Simulation summary

6-atom Rh cluster on β-Si3N4(10-10) with 4.5 NH2 and 4.5 NH per nm², lowest form found, unreacted with the surface
functional: r2SCAN+rVV10
remark: this method missed its lab check; an atom lies within the surface; may include a change of the surface itself
energy released per atom when isolated adatoms aggregate into the cluster (positive if exothermic): 1.56 eV

amorphous In-Zn mixed oxide with a molar In-to-Zn ratio of 1:1, O atom (bonded to 3 In and 1 Zn; 2.55 Å from the defect) at an O vacancy (charge 0; the missing O was bonded to 1 In and 2 Zn; nearest metals Zn at 1.7 Å, In at 1.8 Å, Zn at 2.3 Å, Zn at 3.4 Å and Zn at 3.5 Å)
functional: LAK on r2SCAN geometries
remark: such values missed their lab check; a learned potential made the glass; the structure isn't a minimum in HSE06
¹⁷O quadrupole coupling constant (C_Q): -3.48 MHz

product complex (PC) for the ligand exchange PtHF5(g) + AlH3(g) → PtH2F4(g) + AlH2F(g), triplet
functional: ωB97X-D3(BJ)
Al–F distance (bond formed in the reaction): 1.75 Å
Mayer bond index of the Al-F bond that the reaction creates: 0.77

a-SiO2 with OH (reconstructed), one impact of a neutral 25 eV Ar atom, incident along the normal, on a line that passes 1.06 Å from O 2.2 Å below the top and 1.50 Å from Si 2.4 Å below the top, slab at 0 K
functional: r2SCAN molecular dynamics
remark: one trajectory, not a mean; a learned potential made the glass
largest depth attained by Ar along the inward normal from the uppermost host atom (negative above it): 3.45 Å
distance of closest approach between the projectile and any H atom: 2.22 Å
distance of closest approach between the projectile and any O atom: 1.80 Å
distance of closest approach between the projectile and any Si atom: 1.91 Å